First-principles data

Pt<sub>2</sub>AuCu [P6<sub>3</sub>/mmc, no. 194], Zn substitutional on Cu (ZnCu), 12.5% Zn-doped by DFT-PBEsol => electronic DOS in a window of about ±0.4 eV centered on the Fermi energy 0.589 states/eV per atom
niobium(II) sulfide (NbS) [P3m1, no. 156], Al substitutional on Nb (AlNb), 1 out of 18 by DFT-PBEsol => electronic DOS in a window of about ±0.4 eV centered on the Fermi energy 0.596 states/eV per atom
NaAlSnPbO<sub>6</sub> [R3, no. 146] by DFT (LDA) => V/N 11.6 Å3/atom
KLuO<sub>2</sub>(11-20) [R-3m, no. 166], 8.4 Å thick by r2SCAN+D3(BJ)-ATM => ionization potential (IP) 3.62 eV
HfTiNbSn, slab model of the (110) surface, ca. 12 Å thick by HSE12+SOC => WF 4.50 eV
NaRuO<sub>3</sub> [C2/m, no. 12] by hybrid DFT (HSE06) => electronic DOS in a window of about ±0.4 eV centered on the Fermi energy 0.212 states/eV per atom
TiNbGe2Si2 [C2] by r2SCAN+rVV10 (remark: doubtful: it includes the strain energy of another functional's geometry) => E<sub>form</sub> -0.44 eV per atom
L12-ordered Au<sub>3</sub>Cu(3 1 1), 7.2 Å thick by WC (remark: doubtful: it includes the strain energy of another functional's geometry) => E<sub>surf</sub> 1.63 J m-2
τ-MnAl [P4/mmm], Ge substituting for Al, 1 in 16 by DFT (r2SCAN) => a-axis length 2.702 Å, length of lattice vector c 3.685 Å, average distance from the dopant site to its 12 nearest neighbors 2.671 Å
ordered PbS<sub>0.5</sub>Te<sub>0.5</sub>(11-20) [R3m, no. 160], 6.4 Å thick by DFT (LDA) => EA 3.93 eV
Hf<sub>4</sub>Ti<sub>3</sub>CN<sub>6</sub> [R3m, no. 160], Sn substitutional on Ti (SnTi) (site 1 of 3), 8.33% Sn-doped by SG4 => electronic DOS in a window of about ±0.4 eV centered on the Fermi energy 0.337 states/eV per atom
ordered AlGaSe<sub>2</sub>Te<sub>0.5</sub>S<sub>0.5</sub> [P1, no. 1] by DFT-PBEsol => V/N 27.6 Å3/atom
La2YLuO6 [R3], neutral Y-on-La antisite (site 1 of 2), 30-atom cell, from the pure elements by hybrid DFT (HSE06) (remark: doubtful: it includes the strain energy of another functional's geometry) => formation enthalpy -0.41 eV
D022 niobium trialuminide, Fe substitutional on Nb (FeNb), 1 out of 9 by DFT (r2SCAN) => electronic DOS in a window of about ±0.4 eV centered on the Fermi energy 0.149 states/eV per atom, spin polarization near E<sub>F</sub> 17.23 %, net μ<sub>spin</sub> per cell 2.443 Bohr magnetons, largest atomic spin magnetic moment 2.477 Bohr magnetons
FePt<sub>2</sub>(1 1 0) [I4/mmm, no. 139], 9.6 Å thick by MACE-MPA-0 (machine-learned potential) => E<sub>surf</sub> 2.13 J m-2
ZrMoS<sub>2</sub>Te<sub>2</sub> [P3m1, no. 156], neutral vacant Zr site (VZr), vs. pure elements, 24 atoms/cell by r2SCAN-L (remark: doubtful: it includes the strain energy of another functional's geometry) => formation enthalpy 3.73 eV